Simulation summary

Crystal, Symmetry, Method, Remark, Result
TiFeB, Pnma, DFT-PBEsol, -, largest atomic magnetic moment 0.99 Bohr magnetons; saturation magnetisation μ_0M_s 0.00 T; magnitude of the spin polarisation of the Fermi-level density of states 0.0 %; energy by which FM order is favored over the best competing order -6 meV per magnetic atom
HfCo₆Ga₆, Immm, DFT-r2SCAN, -, largest atomic magnetic moment 1.69 Bohr magnetons; saturation magnetisation μ_0M_s 0.00 T; magnitude of the spin polarisation of the Fermi-level density of states 0.0 %; energy by which FM order is favored over the best competing order -12 meV per magnetic atom
CoAlSi, I4/mmm, DFT-r2SCAN, the magnetic order is undecided, largest atomic magnetic moment 0.62 Bohr magnetons; saturation magnetisation μ_0M_s 0.00 T; magnitude of the spin polarisation of the Fermi-level density of states 0.0 %; energy by which FM order is favored over the best competing order -2 meV per magnetic atom
Mn₆PdAu₂, Immm, DFT-r2SCAN, -, largest atomic magnetic moment 3.97 Bohr magnetons; saturation magnetisation μ_0M_s 0.00 T; magnitude of the spin polarisation of the Fermi-level density of states 0.0 %; energy by which FM order is favored over the best competing order -344 meV per magnetic atom
Ba₂Gd₂Sn₃Te₈, P2, r2SCAN+rVV10, -, largest atomic magnetic moment 7.05 Bohr magnetons; saturation magnetisation μ_0M_s 0.00 T; energy by which FM order is favored over the best competing order -5 meV per magnetic atom
Rb₂CrO₃, C2/m, r2SCAN+U, -, largest atomic magnetic moment 1.41 Bohr magnetons; saturation magnetisation μ_0M_s 0.00 T; energy by which FM order is favored over the best competing order -31 meV per magnetic atom
KMnO2, Cmcm, r2SCAN+U+rVV10, -, largest atomic magnetic moment 3.33 Bohr magnetons; saturation magnetisation μ_0M_s 0.00 T; energy by which FM order is favored over the best competing order -43.2 meV per magnetic atom
Fe₂VO₅, C2/c, r2SCAN+U, -, largest atomic magnetic moment 3.96 Bohr magnetons; saturation magnetisation μ_0M_s 0.00 T; energy by which FM order is favored over the best competing order -71.3 meV per magnetic atom
Sr₂GeTcO₆, Fm3̄m, DFT-r2SCAN, -, largest atomic magnetic moment 1.64 Bohr magnetons; saturation magnetisation μ_0M_s 0.00 T; energy by which FM order is favored over the best competing order -45 meV per magnetic atom
Ag₄Mn₃O₈, P4₃32, r2SCAN+U, the magnetic order is undecided, largest atomic magnetic moment 2.78 Bohr magnetons; saturation magnetisation μ_0M_s 0.57 T
Li₃FeO₄, Pmn2₁, r2SCAN+U, -, largest atomic magnetic moment 2.37 Bohr magnetons; saturation magnetisation μ_0M_s 0.00 T; energy by which FM order is favored over the best competing order -2 meV per magnetic atom
BiMnF₆, P4₂/m, r2SCAN+U+rVV10, -, largest atomic magnetic moment 3.32 Bohr magnetons; saturation magnetisation μ_0M_s 0.00 T; energy by which FM order is favored over the best competing order -1 meV per magnetic atom